Simulation summary

[binary-encounter-Bethe (BEB) theory on Hartree-Fock orbitals with an ωB97M-V threshold] gaseous MoO2(OEt), name: ethoxodioxomolybdenum (remark: not checked against measurements; Hartree-Fock's electronic state may differ from DFT's): 10 eV total electron ionisation (EI) cross-section = 0.0716 Å², 12 eV total electron ionisation (EI) cross-section = 0.220 Å², 15 eV total electron ionisation (EI) cross-section = 0.856 Å², 20 eV total electron ionisation (EI) cross-section = 3.24 Å², 30 eV total electron ionisation (EI) cross-section = 7.31 Å², 50 eV total electron ionisation (EI) cross-section = 11.2 Å²
[binary-encounter-Bethe (BEB) theory on Hartree-Fock orbitals with an ωB97M-V threshold] gaseous MoMeF2, name: difluoro(methyl)molybdenum (remark: not checked against measurements; Hartree-Fock's electronic state may differ from DFT's): 10 eV total electron ionisation (EI) cross-section = 0.0914 Å², 12 eV total electron ionisation (EI) cross-section = 0.274 Å², 15 eV total electron ionisation (EI) cross-section = 0.859 Å², 20 eV total electron ionisation (EI) cross-section = 2.46 Å², 30 eV total electron ionisation (EI) cross-section = 5.31 Å², 50 eV total electron ionisation (EI) cross-section = 7.90 Å²
[binary-encounter-Bethe (BEB) theory on Hartree-Fock orbitals with an ωB97M-V threshold] gaseous GeH2(SiH3), name: dihydrido(silyl)germanium (remark: not checked against measurements): 10 eV total electron ionisation (EI) cross-section = 0.356 Å², 12 eV total electron ionisation (EI) cross-section = 0.821 Å², 15 eV total electron ionisation (EI) cross-section = 2.19 Å², 20 eV total electron ionisation (EI) cross-section = 4.50 Å², 30 eV total electron ionisation (EI) cross-section = 7.44 Å², 50 eV total electron ionisation (EI) cross-section = 9.03 Å²
[binary-encounter-Bethe (BEB) theory on Hartree-Fock orbitals with an ωB97M-V threshold] gaseous Zr(OMe)4(OH2), name: aquatetramethoxozirconium (remark: not checked against measurements; Hartree-Fock's electronic state may differ from DFT's): 10 eV total electron ionisation (EI) cross-section = 0.0828 Å², 12 eV total electron ionisation (EI) cross-section = 0.586 Å², 15 eV total electron ionisation (EI) cross-section = 2.36 Å², 20 eV total electron ionisation (EI) cross-section = 6.66 Å², 30 eV total electron ionisation (EI) cross-section = 14.1 Å², 50 eV total electron ionisation (EI) cross-section = 21.0 Å²
[binary-encounter-Bethe (BEB) theory on Hartree-Fock orbitals with an ωB97M-V threshold] gaseous Al(OiPr), name: isopropoxoaluminium (remark: not checked against measurements): 10 eV total electron ionisation (EI) cross-section = 0.374 Å², 12 eV total electron ionisation (EI) cross-section = 1.01 Å², 15 eV total electron ionisation (EI) cross-section = 2.29 Å², 20 eV total electron ionisation (EI) cross-section = 5.01 Å², 30 eV total electron ionisation (EI) cross-section = 8.84 Å², 50 eV total electron ionisation (EI) cross-section = 11.9 Å²
[binary-encounter-Bethe (BEB) theory on Hartree-Fock orbitals with an ωB97M-V threshold] gaseous SiMe3(OPh), name: trimethyl(phenoxy)silane (remark: not checked against measurements): 10 eV total electron ionisation (EI) cross-section = 0.424 Å², 12 eV total electron ionisation (EI) cross-section = 1.22 Å², 15 eV total electron ionisation (EI) cross-section = 3.12 Å², 20 eV total electron ionisation (EI) cross-section = 8.37 Å², 30 eV total electron ionisation (EI) cross-section = 16.4 Å², 50 eV total electron ionisation (EI) cross-section = 23.3 Å²
[binary-encounter-Bethe (BEB) theory on Hartree-Fock orbitals with an ωB97M-V threshold] gaseous Ir(O)H, name: hydridooxoiridium (remark: not checked against measurements; Hartree-Fock's electronic state may differ from DFT's): 10 eV total electron ionisation (EI) cross-section = 0.0377 Å², 12 eV total electron ionisation (EI) cross-section = 0.321 Å², 15 eV total electron ionisation (EI) cross-section = 1.20 Å², 20 eV total electron ionisation (EI) cross-section = 2.82 Å², 30 eV total electron ionisation (EI) cross-section = 5.07 Å², 50 eV total electron ionisation (EI) cross-section = 6.87 Å²
[binary-encounter-Bethe (BEB) theory on Hartree-Fock orbitals with an ωB97M-V threshold] gaseous GeMe3(CH2Ph), name: (benzyl)trimethylgermane (remark: not checked against measurements): 10 eV total electron ionisation (EI) cross-section = 0.568 Å², 12 eV total electron ionisation (EI) cross-section = 1.62 Å², 15 eV total electron ionisation (EI) cross-section = 4.01 Å², 20 eV total electron ionisation (EI) cross-section = 9.98 Å², 30 eV total electron ionisation (EI) cross-section = 18.7 Å², 50 eV total electron ionisation (EI) cross-section = 25.8 Å²
[binary-encounter-Bethe (BEB) theory on Hartree-Fock orbitals with an ωB97M-V threshold] gaseous FeI(CO)4, name: tetracarbonyliodoiron (remark: not checked against measurements; Hartree-Fock's electronic state may differ from DFT's): 10 eV total electron ionisation (EI) cross-section = 0.323 Å², 12 eV total electron ionisation (EI) cross-section = 1.46 Å², 15 eV total electron ionisation (EI) cross-section = 3.12 Å², 20 eV total electron ionisation (EI) cross-section = 5.66 Å², 30 eV total electron ionisation (EI) cross-section = 10.7 Å², 50 eV total electron ionisation (EI) cross-section = 15.4 Å²
[binary-encounter-Bethe (BEB) theory on Hartree-Fock orbitals with an ωB97M-V threshold] gaseous TeH(SiMe3), name: hydrido(trimethylsilyl)tellurium (remark: not checked against measurements): 10 eV total electron ionisation (EI) cross-section = 0.681 Å², 12 eV total electron ionisation (EI) cross-section = 1.74 Å², 15 eV total electron ionisation (EI) cross-section = 3.83 Å², 20 eV total electron ionisation (EI) cross-section = 8.06 Å², 30 eV total electron ionisation (EI) cross-section = 13.5 Å², 50 eV total electron ionisation (EI) cross-section = 17.3 Å²
[binary-encounter-Bethe (BEB) theory on Hartree-Fock orbitals with an ωB97M-V threshold] gaseous MeOCH2CH2OMe, name: 1,2-dimethoxyethane (remark: not checked against measurements): 10 eV total electron ionisation (EI) cross-section = 0.0240 Å², 12 eV total electron ionisation (EI) cross-section = 0.431 Å², 15 eV total electron ionisation (EI) cross-section = 1.35 Å², 20 eV total electron ionisation (EI) cross-section = 3.84 Å², 30 eV total electron ionisation (EI) cross-section = 8.28 Å², 50 eV total electron ionisation (EI) cross-section = 12.4 Å²
[binary-encounter-Bethe (BEB) theory on Hartree-Fock orbitals with an ωB97M-V threshold] gaseous SiMe3(OtBu), name: (tert-butoxy)trimethylsilane (remark: not checked against measurements): 10 eV total electron ionisation (EI) cross-section = 0.0605 Å², 12 eV total electron ionisation (EI) cross-section = 0.385 Å², 15 eV total electron ionisation (EI) cross-section = 1.83 Å², 20 eV total electron ionisation (EI) cross-section = 7.04 Å², 30 eV total electron ionisation (EI) cross-section = 14.9 Å², 50 eV total electron ionisation (EI) cross-section = 21.7 Å²